Task: estimate the DFT-PBEsol result for trigonal W2MoCrN4 (tungsten molybdenum chromium nitride) in P-3m1 (remark: doubtful).
Answer: lowest ω_opt(Γ) (< 0 if imaginary) 101.9 1/cm

Q: What does PET-OMAD-S (machine-learned potential) give for tetragonal Tl6Sb5Bi in P-4m2?
A: The lowest ω_opt(Γ) (< 0 if imaginary) is 20.29 1/cm.

Q: What does DFT-PBEsol give for tetragonal CdZn2O3 (cadmium zinc oxide) in I-4m2 ((001)-plane biaxial strain: +0.75%)?
A: The lowest ω_opt(Γ) (< 0 if imaginary) is 74.63 1/cm.

Q: What does DFT-PBE give for tetragonal intermetallic Hf2Au in I4/mmm ((001)-plane biaxial strain: +4.5%, cell clamped out of plane)?
A: The lowest ω_opt(Γ) (< 0 if imaginary) is 50.13 1/cm.

Q: What does PET-OMAD-S (machine-learned potential) give for B33 HfPt in Cmcm?
A: The lowest ω_opt(Γ) (< 0 if imaginary) is 92.79 1/cm.

Q: What does DFT-PBEsol give for orthorhombic ordered Sn0.5Si0.5O2 in Cmmm?
A: The lowest ω_opt(Γ) (< 0 if imaginary) is 134.9 1/cm.

Q: What does DFT-PBEsol give for tetragonal perovskite BaTiO3 ((001)-plane biaxial strain: -0.5%)?
A: The lowest ω_opt(Γ) (< 0 if imaginary) is -55.08 1/cm, the ε∞ (isotropic average) is 6.141, the mean long-wavelength refractive index is 2.478 and the refractive index difference ne − no is -0.172.
When unstrained BaTiO3 (P4mm) is measured, the electronic permittivity is 5.8 (square of refractive index) and the size of the birefringence is 0.056 (single crystal, at 546 nm, 298 K). When unstrained BaTiO3 (perovskite, P4mm) is measured, the refractive index is 2.4.

Task: estimate the DFT-PBEsol result for tetragonal NiO (nickel oxide) in P4_2/mmc (-1% [100] uniaxial strain).
Answer: lowest ω_opt(Γ) (< 0 if imaginary) 216.2 1/cm

Q: What does SevenNet-l3i5 (machine-learned potential) give for Y2PtZn in P4/mmm (+1% biaxial strain in the (001) plane)?
A: The lowest ω_opt(Γ) (< 0 if imaginary) is 66.72 1/cm.

Task: estimate the vdW-DF-cx result for ReO3-type WO3 (-4.5% [001] uniaxial strain).
Answer: lowest ω_opt(Γ) (< 0 if imaginary) -349.3 1/cm

Task: estimate the DFT-PBE result for hexagonal LiRuN (lithium ruthenium nitride) in P6_3mc ((0001)-plane biaxial strain: +2.4%, cell clamped out of plane).
Answer: lowest ω_opt(Γ) (< 0 if imaginary) 50.13 1/cm

Q: What does PBEsol+D3 give for orthorhombic ordered Ga0.75Al0.25P0.5Sb0.5 in Amm2?
A: The lowest ω_opt(Γ) (< 0 if imaginary) is 41.39 1/cm.